Simulation summary

According to HSE06, interstitial oxygen close to the interface of SiO2 with the (11-20) face of 4H-SiC (7.4 Å into 4H-SiC from interface 2, bonded to 1 C + 1 Si at charge 0 and to 4 Si at charge -2) (remark: one site in one model; shallow levels aren't counted) has a thermodynamically stable charge state with EF at the 4H-SiC valence band maximum of 0.00 e and a stable charge q for a Fermi energy at the 4H-SiC conduction-band edge of -2 e.